Calculated properties

Crystal	System	Functional	Remark	Result
hydrogen-covered silicon (001)-2×1 surface containing rebonded SB steps	reaction Si3H8(g) + H* → Si2H5* + SiH4(g) (exchange with a surface group; the molecule's Si atom gives one of its own H atoms to the leaving group, and takes the surface's) at a surface Si atom that is rebonded to a step, surface cell area 4.73 nm²	transition-state theory on r2SCAN+rVV10	not checked against measurements	log10 of the rate of crossing the barrier in s⁻¹ (from the gas at 1 Torr, per free site, 400 °C) -9.4; log10 of the rate of crossing the barrier in s⁻¹ (from the gas at 1 Torr, per free site, 600 °C) -6.9; log10 of the rate of crossing the barrier in s⁻¹ (from the gas at 1 Torr, per free site, 800 °C) -5.3; log10 of the rate of crossing the barrier in s⁻¹ (from the gas at 1 Torr, per free site, 1000 °C) -4.1; log10 of the rate constant of crossing the barrier in s⁻¹ (from the adsorbed state, 400 °C) -1.0; log10 of the rate constant of crossing the barrier in s⁻¹ (from the adsorbed state, 600 °C) 2.1
α-cristobalite SiO2(101) with 4.9 single silanols per nm²	reaction O-H* + BCl3 → O-BCl2* + HCl (first ligand exchange), 1.63 nm² cell	transition-state theory on RPBE//r2SCAN+rVV10	r2SCAN+rVV10 missed its lab check on barriers; a lower path may exist; other bonds change too	log10 of the rate of crossing the barrier in s⁻¹ (from the gas at 1 Torr, per free site, 100 °C) -10.0; log10 of the rate of crossing the barrier in s⁻¹ (from the gas at 1 Torr, per free site, 200 °C) -7.9; log10 of the rate of crossing the barrier in s⁻¹ (from the gas at 1 Torr, per free site, 300 °C) -6.4; log10 of the rate of crossing the barrier in s⁻¹ (from the gas at 1 Torr, per free site, 400 °C) -5.4
H-terminated Si(110) except at the reaction site	reaction Si2H6(g) → SiH3* + SiH3* (dissociative adsorption) at two bonded surface atoms (bare Ge and bare Ge), surface cell area 1.25 nm²	transition-state theory on HSE06-D3(BJ)//r2SCAN+rVV10	r2SCAN+rVV10 missed its lab check on barriers	log10 of the rate of crossing the barrier in s⁻¹ (from the gas at 1 Torr, per free site, 400 °C) -0.2; log10 of the rate of crossing the barrier in s⁻¹ (from the gas at 1 Torr, per free site, 600 °C) 0.2; log10 of the rate of crossing the barrier in s⁻¹ (from the gas at 1 Torr, per free site, 800 °C) 0.6; log10 of the rate of crossing the barrier in s⁻¹ (from the gas at 1 Torr, per free site, 1000 °C) 0.8; log10 of the rate constant of crossing the barrier in s⁻¹ (from the adsorbed state, 400 °C) 6.2; log10 of the rate constant of crossing the barrier in s⁻¹ (from the adsorbed state, 600 °C) 7.5